First-principles data

SrGdAgS3 [C2/m, monoclinic] was studied in r2SCAN+rVV10, where its highest magnetic moment on any atom equals 6.96 μ_B, its magnetization equals 0.00 T and its energy of the lowest non-ferromagnetic order relative to the ferromagnetic state equals -2 meV per magnetic atom.
Mg3MnTe4 [Pm, monoclinic] was studied in r2SCAN+rVV10, where its magnetic moment equals 0.0 μB per atom.
Ti3Fe4P8 [P-3m1, trigonal] was studied in r2SCAN+rVV10, where its magnetic moment equals 0.4 μB per atom.
KAg3S2 [P-3m1] was studied in r2SCAN+rVV10, where its formation energy equals -0.4 eV atom⁻¹.